{"formula": "quartz (SiO2)", "sg": "P3221, trigonal", "case": "pair made of N incorporated on the O sublattice and Ga incorporated on the Si sublattice, charge 0, spin 1, about C1 symmetry, nucleus: O with 2 Si at 1.59 to 1.62 Å, 2.63 Å from the atom with the most spin", "xc": "HSE", "isotropic ¹⁷O HFCC [MHz]": -8.20, "¹⁷O axial hyperfine parameter b with A∥ = a + 2b [MHz]": -2.62, "¹⁷O NQCC [MHz]": -5.14, "asymmetry parameter η": 0.19, "atomic spin population (Voronoi partitioning) [electrons]": 0.032, "s-orbital spin population in the atom's PAW sphere [electrons]": 0.002}